| compound | case | theory | remark | result |
|---|---|---|---|---|
| clean GaAs(110) surface | surface Ga atom (bonded to 3 As, and to O of the adsorbate; 0.3 Å below the adsorbate-free surface's top heavy atom) beside the adsorbed product of the step MeOH → OMe* + H* (MeOH dissociates at a bond to H), adsorbed at an areal density of 0.74/nm² | PBEsol ΔSCF on r²SCAN+rVV10 geometries | its lab check passed, but had no case like this; the product may have lower forms | Ga 2p3/2 binding energy shift relative to the substrate peak -0.19 eV |
| clean In0.5Ga0.5As(110) surface | surface Ga atom (bonded to 3 As, and to N of the adsorbate; 0.5 Å below the adsorbate-free surface's top heavy atom) beside intact adsorbed pyridine, adsorbed at an areal density of 0.69/nm² | HSE06 ΔSCF on r²SCAN+rVV10 geometries | its lab check passed, but had no case like this; the alloy is an ordered stand-in | Ga 2p3/2 binding energy shift relative to the substrate peak 0.06 eV |
| clean β-Ga2O3(010) surface | surface Ga atom (bonded to 5 O; 1.7 Å below the adsorbate-free surface's top heavy atom) beside reacted GaEt3 (split into C4H10Ga (on O) and C2H5 (on Ga)), adsorbed at an areal density of 0.73/nm² | r²SCAN ΔSCF on r²SCAN+rVV10 geometries | its lab check passed, but had no case like this; the surface is metastable, as it has a lower form; other products may be lower | Ga 2p3/2 binding energy shift relative to the substrate peak 0.39 eV; initial-state Ga 2p3/2 chemical shift referenced to the substrate signal 0.44 eV; final-state term of ΔEB(Ga 2p3/2) relative to the substrate peak -0.05 eV |
| clean GaN(10-10) surface | surface Ga atom (bonded to 3 N, and to Cl of the adsorbate; level with the adsorbate-free surface's top heavy atom) beside intact adsorbed AlMe2Cl, adsorbed at an areal density of 1.01/nm² | PBEsol ΔSCF on r²SCAN+rVV10 geometries | its lab check passed, but had no case like this; at best metastable, as a reacted form is lower | Ga 2p3/2 binding energy shift relative to the substrate peak 0.77 eV |